Simulation summary

Compound	Symmetry	Method	Average DOS within approximately ±0.2 eV of the Fermi level [states/eV per atom]	Average Fermi velocity [10⁵ m/s]
VCuNi	P-6m2	vdW-DF	0.950	2.852